First-principles data

Compound  Symmetry  Case  Theory  Remark  Result
reaction Ru(cyclo[C(CH2CH3)CCHCHCH])(dmpd)* → Ru(dmpd)* + cyclo[C(CH2CH3)CCHCHCH]* on Ru(10-15)  -  dmpd: 2,4-dimethylpentadienyl  rev-vdW-DF2  this method puts whole depositions too far uphill  energy change of the surface reaction, each species adsorbed on its own -0.47 eV
gaseous Zr(NMe2)  -  name: (dimethylamido)zirconium  ωB97M-V//ωB97X-D3(BJ)  a ground state's spin is unsure  ΔE_elec (quartet − doublet) 0.33 eV
vacancy-compensated Ca-doped Pca2₁ Hf0.5Zr0.5O2, Ca on 3.12% of cation sites and vacancies on 1.56% of O sites  -  (111) film, ε_xx = ε_yy = +2%, single SQS cell (Zr16Hf15CaO63)  r2SCAN+rVV10  -  average effective coordination number of O 3.3; d_mean(O), bond length 2.147 angstrom
clean (110) facet of W  -  reaction [C5H4N]* + Hf(OtBu)4 → OtBu* + [C5H4N]Hf(OtBu)3* (Hf(OtBu)4 = tetrakis(tert-butoxo)hafnium) at a full inhibitor layer of pyridine (bound by pyridine → C5H4N* + ½ H2; 4.7 per nm²), surface cell area 1.48 nm², p = 10 Pa  transition-state theory on optB88-vdW//r2SCAN+rVV10  not checked against measurements; from a constrained structure, not a true saddle; the final products' energy is unknown; with estimated vibrations  log10 of the net turnover frequency in s⁻¹ at 150 °C, neglecting competing reactions -91.8; log10 of the net turnover frequency in s⁻¹ at 250 °C, neglecting competing reactions -75.7; log10 of the net turnover frequency in s⁻¹ at 350 °C, neglecting competing reactions -64.7
gas-phase reaction BHBr2 → BHBr + Br  -  -  a collision-limit estimate on PBE0-D3(BJ)  not checked against measurements  upper-bound log10 k(p→∞) at 200 °C, with k in s⁻¹ -30.1; upper-bound log10 k(p→∞) at 300 °C, with k in s⁻¹ -21.9; upper-bound log10 k(p→∞) at 400 °C, with k in s⁻¹ -16.2
BHBr2 adsorbed on the Mo(111) surface  -  -  rev-vdW-DF2  -  minimum adsorbate–surface Br–Mo distance 2.61 angstrom; minimum adsorbate–surface B–Mo distance 2.25 angstrom; minimum adsorbate–surface H–Mo distance 2.04 angstrom; maximum Br-B bond length within the adsorbate 2.17 angstrom; adsorbate B–H bond length 1.26 angstrom
lone Cu atom on free-standing graphene with a divacancy edge-decorated by one H per rim atom (4 rim atoms)  -  at the relaxed adatom position  r2SCAN+rVV10  -  Bader charge of Cu 0.18 e; Hirshfeld spin population of Cu, N↑ − N↓ 0.54 Bohr magnetons; total magnetic moment 1 Bohr magnetons; minimum Cu–C separation 1.97 angstrom
the aqueous conversion of [Co(C6H4O2)(H2O)4] (octahedral, quartet, ligand bound by 2 phenolic O) to [Co(C6H5O2)(OH)(H2O)2] (trigonal bipyramidal, quartet, ligand bound by 1 phenolic O and 1 phenolic OH, protonated at coordinated phenolic O)  -  balanced by liquid water; ligand, in any protonation state: catecholate  LC-ωPBE-D3(BJ)/SMD//B3LYP-D4 with no outer waters  not checked against measurements  ΔG° at 25 °C 5.1 kJ mol⁻¹
Ni4HfP2  P42/mnm  structure optimized with r2SCAN  LAK + Boltzmann transport with a constant mean free path  the same calculation in r2SCAN missed its lab check  ordinary Hall effect (OHE) coefficient in a weak a-axis magnetic field at 295 K (negative for electrons) 0.704 ×10⁻¹⁰ m³/C; ordinary weak-field Hall coefficient at 295 K with the field along the c axis (negative for electron-like carriers) 1.04 ×10⁻¹⁰ m³/C; ordinary R_H at 295 K (low-field limit, directional average, negative if electron-like) 0.815 ×10⁻¹⁰ m³/C
LiPt2  Fd-3m  r2SCAN structure  hybrid DFT (HSE06)  -  ⟨v_F⟩ 9.79 ×10⁵ m/s
(001)-oriented polar orthorhombic Hf0.5Zr0.5O2 (space group Pca2_1) between short-circuited (111)-oriented tungsten electrodes  -  monodomain ferroelectric 8 cation layers thick, bcc W strained to be commensurate with it, ordered cation sublattice, sharp interfaces, zero of polarization at cubic fluorite  LDA on r2SCAN+rVV10 geometries  the same calculation in HSE06 missed its lab check; the electrode is strained by up to 6.7%  electron barrier height for polarization directed away from the interface 1.25 eV; electron barrier Φ_e at the interface with positive bound polarization charge 1.83 eV; Φ_p (P pointing away from the interface) 2.76 eV; depth of the valence-band maximum below the electrode Fermi level (P toward the interface) 2.18 eV
Si2N2O  Cmc21  N on O's site, charge -1  DFT (r2SCAN)  -  N Bader charge (mean of 2 atoms, 3.5 Å from defect centre) -2.31 e; Q_O (Bader, single atom at r = 3.6 Å from the defect centre) -1.64 e; Q_Si (Bader, single atom at r = 3.6 Å from the defect centre) 3.12 e
methyl-functionalized amorphous SiO2 (model of SiOCH) with 2.8 Si-CH3/nm² and 1.4 OH/nm²  -  reaction OctPO3H2 → C8H18O3P* + H* (by O-H scission, opening one of the surface's Si-O bonds; OctPO3H2 = octylphosphonic acid), cell footprint 2.90 nm²  optB88-vdW//r2SCAN+rVV10  r2SCAN+rVV10 missed its lab check on barriers; one patch of a glass that a learned potential made; the slab may have a lower form  transition-state energy relative to the adsorbed state 1.44 eV; energy of the transition state with respect to the separated reactants -0.30 eV
AuLaSb2  P4/nmm  structure optimized with r2SCAN  LAK  without dispersion, so weakly bound layers or chains may lie too far apart  ballistic conductance per unit area across the (001) plane 0.0848 ×10¹⁵ S/m²; ballistic conductance per unit area across the (100) plane 0.387 ×10¹⁵ S/m²; ballistic conductance per unit area across the (110) plane 0.328 ×10¹⁵ S/m²; ballistic conductance per unit area across the (101) plane 0.359 ×10¹⁵ S/m²; ballistic conductance per unit area across the (111) plane 0.316 ×10¹⁵ S/m²
gaseous GaI3  -  name: gallium triiodide  CCSD(T)//ωB97X-D3(BJ)  not checked against measurements; probably a little low, as the bonds to iodine come out too short  vertical EA 0.85 eV; negative-ion vertical detachment energy 2.94 eV
Σ59 (7-13)[11-2] symmetric tilt grain boundary in fluorite CoSi2  -  -  DFT-PBEsol  not checked against measurements; may include another fault beside the boundary; a lower structure may exist  separation energy 3.36 J/m^2